Calculated properties

With HISS, we obtain for the (100) surface of tetragonal LaIrRhAs2 (P4/nmm) (4.3 Å film) a near-Fermi-level density of states (DOS, window half-width ≈ 0.2 eV) of 0.259 states/eV per atom. With DFT (r2SCAN), we obtain for cubic BaPbFeNbO6 (F-43m) (remark: doubtful) a hole effective mass (harmonic mean over directions) of 0.694 m_e. With r2SCAN+rVV10+SOC, we obtain for a substitutional Ba impurity at the Sr site in tetragonal Sr2CoPdN (P4/mmm) (1 in 12) (remark: doubtful: it includes the strain energy of another functional's geometry) a ΔE_sub of 0.24 eV. With DFT-PBEsol, we obtain for a substitutional Se impurity at the Te site (site 4 of 5) in rhombohedral CdHg3ZnTe5 (R3m) (1 in 20) a ΔE_sub of -0.11 eV.